{"formula": "VMn2BiO7", "sg": "Cm, monoclinic", "xc": "LAK", "remark": "doubtful", "hole mass (harmonic mean over directions) [m_e]": 2.198}
{"formula": "Ca2Mg4AsBi3", "sg": "Cm, monoclinic", "xc": "DFT (PBE)", "volume [Å³ per atom]": 28.9}